formula, space group, functional, enthalpy of mixing ΔH_mix from the P4/mmm end members Ba2TiSnO6 and Ba2ZrSnO6 [meV per atom]
Ba4ZrTiSn2O12, I4/mmm, PBEsol, -2.371